Calculated properties

PBEsol predicts that a sheet of PtPdS4 (-1.5% biaxial strain in its plane) has an average nearest-neighbor distance of 2.362 Å, a thickness between the outermost atoms of 2.510 Å, a shortest Pt–neighbor distance in the first coordination shell of 2.362 Å and a longest Pt–neighbour distance in the first coordination sphere of 2.362 Å.